| Crystal | System | Theory | Average clamped static dielectric constant | Minimum principal value of the static relative permittivity tensor at fixed strain | Second-largest principal static permittivity at constant strain | Highest principal static relative permittivity at constant strain |
|---|---|---|---|---|---|---|
| monoclinic (P21/c) ZrO2 with N on 1.56% of the anion sites and F on 1.56% of the anion sites | σ = 0, Zr₃₂O₆₂NF supercell | HSE06 | 19.1 | 16.3 | 19.9 | 21.2 |